| formula | case | theory | remark | O 1s binding energy shift without final-state effects, relative to the O average in the defect-free film [eV] | initial-state O 1s core-level shift (CLS) from the same atom's binding energy in the pristine structure [eV] |
|---|---|---|---|---|---|
| glassy InGaZnO4 | O atom (bonded to 1 In and 2 Ga; 2.85 Å from the defect) at an O vacancy (charge 0; the missing O was bonded to 1 In, 2 Ga and 1 Zn; nearest metals In at 1.6 Å, Zn at 2.0 Å, Ga at 2.3 Å, Ga at 2.5 Å and Ga at 2.8 Å) | r2SCAN | not checked against measurements; a learned potential made the glass; with the core hole its sign may differ | 0.50 | 0.27 |